DFT results

r²SCAN predicts that the (111) surface of cubic SrF2 (Fm-3m) (6.6 Å film) has an ionization potential of 8.06 eV. In the lab, SrF2 (Fm-3m) shows an ionisation energy of 10.96 eV (printed as work function, Fermi energy plus half the gap).
PBE gives a (11-20)-oriented surface of rhombohedral Pb5SeTe4 (R-3m) (film 9.0 angstroms in thickness) an ionization potential of 4.62 eV.
PBEsol gives a (010)-oriented surface of monoclinic As2BaGa2 (P2_1/c) (film 19.7 angstroms in thickness) an ionization potential of 3.55 eV.
PBEsol gives a (010)-oriented surface of beta-digallium triselenide (Cc) (film 5.8 angstroms in thickness) an ionization potential of 5.53 eV.
PBEsol predicts that a (100)-oriented surface of anhydrite (calcium sulphate) (Cmcm) (film 7.0 angstroms in thickness) has an ionization potential of 7.51 eV.
PBE gives the (010) surface of HfSiO4 (Cmmm) (9.8 Å film) an ionization potential of 6.95 eV.
vdW-DF-cx predicts that a (11-20)-oriented surface of rhombohedral CdPbSSe (R3m) (film 8.2 angstroms in thickness) has an ionization potential of 4.84 eV.
PBE predicts that a (11-20)-oriented surface of rhombohedral BaHfO2 (R3m) (film 5.6 angstroms in thickness) has an ionization potential of 2.22 eV.